ZnCo3Fe7GeO16 (space group Cm, no. 8) was studied in r2SCAN+U, where its shear modulus μ equals 67 GPa and its E equals 178 GPa.
Hg3(BH4)2Te2 (space group C2, no. 5) was studied in r2SCANh, where its calculated smallest valence-to-conduction band separation at the same k-point equals 3.37 eV, its ρ_calc equals 5.95 g/cc and its decomposition energy ΔEd (compound minus competing phases) equals 90 meV per atom.
SrYCuFeO5 (space group P4mm, no. 99) (couplings: orders-hse06, transition: Néel, kelvin: 300) was studied in UppASD on a fit to orders in HSE06, where its frequency of the highest-energy spin-wave excitations at 300 K equals 76.0 THz, its magnon linewidth at the top of the spin-wave spectrum (300 K) equals 4.1 THz and its AFM transition temperature T_N (as used in spin dynamics) equals 688 K.
Ge2N (space group P-1, no. 2) was studied in DFT-r2SCAN, where its net magnetic moment μ equals 0.00 Bohr magnetons per atom.
Within r2SCAN+rVV10, Sr2MgP2 (space group Cmc21, no. 36) is found to have a compression modulus of 49 GPa.
GeN (space group C2/m, no. 12) was studied in DFT-r2SCAN, where its ρ_calc equals 5.14 g/cc, its decomposition energy ΔEd (compound minus competing phases) equals 191 meV per atom and its crystal binding energy relative to isolated atoms equals 4.29 eV atom⁻¹.
MnIrBe2 (space group Fm-3m, no. 225) was studied in DFT-r2SCAN, where its highest magnetic moment on any atom equals 3.35 μ_B, its saturation magnetisation μ_0M_s equals 0.00 T, its spin polarization ratio at the Fermi energy (absolute value) equals 0.00 % and its magnetic energy difference ΔE = E_other − EFM (lowest-energy other order) equals -27 meV per magnetic atom.
Within DFT-PBEsol, Co2TiIn (space group Fm-3m, no. 225) is found to have a net magnetic moment μ of 0.26 Bohr magnetons per atom.
Within DFT-r2SCAN, Y6Fe3Ni (space group Cm, no. 8) is found to have a compression modulus of 53 GPa.
Within r2SCAN+rVV10, AgInO(AsO4) (space group C2/c, no. 15) is found to have a ΔHf of -1.20 eV atom⁻¹.
Within r2SCAN+rVV10, orpiment (arsenic trisulfide) (no spin) is found to have a ΔHf of -0.17 eV atom⁻¹. When As2S3 (α, orpiment, P21/c) is measured, the formation enthalpy is -85.8 kJ/mol, or -0.178 eV/atom (298.15 K).
rock-salt AgF (space group Fm-3m) was studied in DFT-r2SCAN, where its net magnetic moment μ equals 0.00 Bohr magnetons per atom.
Within DFT-r2SCAN, half-Heusler TaPtGa is found to have a cell volume per atom of 18.1 Å³/atom.
Within DFT-r2SCAN, Fe3IrCd (space group P-1, no. 2) is found to have a ρ_calc of 10.75 g/cc, a decomposition energy ΔEd (compound minus competing phases) of 105 meV per atom, a crystal binding energy relative to isolated atoms of 4.47 eV atom⁻¹ and an electronic DOS g(EF) of 0.45 per eV per atom.
Within r2SCAN+U, Mn7Fe16O32 (space group P-1) is found to have a ρ_calc of 4.86 g/cc and a decomposition energy ΔEd (compound minus competing phases) of 51 meV per atom.
Y2Cr2S5 (space group P21/c, no. 14) was studied in r2SCAN+rVV10, where its ρ_calc equals 4.15 g/cc, its decomposition energy ΔEd (compound minus competing phases) equals 30 meV per atom and its crystal binding energy relative to isolated atoms equals 5.23 eV atom⁻¹.
Within DFT-r2SCAN, MgAl2Se4 (space group Pnma) is found to have a ρ_calc of 4.14 g/cc, a decomposition energy ΔEd (compound minus competing phases) of 20 meV per atom and a crystal binding energy relative to isolated atoms of 3.86 eV atom⁻¹.
SnP2S7 (space group Aea2) was studied in r2SCAN+rVV10, where its ΔHf equals -0.31 eV atom⁻¹.
SrAu5Al2As (space group Pmn21) was studied in DFT-r2SCAN, where its cell volume per atom equals 19.8 Å³/atom.
CaAgCuCl4 (space group P42/mnm, no. 136) was studied in DFT-r2SCAN, where its ΔHf equals -1.49 eV atom⁻¹.
Within DFT-r2SCAN, NaPdZn (space group Pmmm) is found to have a cell volume per atom of 21.7 Å³/atom.
Au2Se (space group P4/nmm, no. 129) (no spin) was studied in r2SCAN+rVV10, where its calculated band gap equals 0.00 eV.
Within r2SCANh, copper aluminate (space group I41/amd, no. 141) is found to have a highest magnetic moment on any atom of 0.76 μ_B, a saturation magnetisation μ_0M_s of 0.00 T and a magnetic energy difference ΔE = E_other − EFM (lowest-energy other order) of -3 meV per magnetic atom.
Ba2MnAlN3 (space group P1, no. 1) was studied in DFT-r2SCAN, where its highest magnetic moment on any atom equals 3.18 μ_B, its saturation magnetisation μ_0M_s equals 0.04 T and its magnetic energy difference ΔE = E_other − EFM (lowest-energy other order) equals -132 meV per magnetic atom.